Computed values

- MgO (magnesium monoxide), substitutional platinum impurity at the magnesium site, charge -1, spin 1/2, about D4h symmetry, nucleus: Mg with 6 O at 2.09 to 2.13 Å, 2.95 Å from the atom with the most spin, mean of 4 alike: DD-PBE0 on HSE06 geometries quadrupole coupling eQVzz/h of ²⁵Mg -1.59 MHz, net spin on the atom (in its Voronoi cell) -0.003 electrons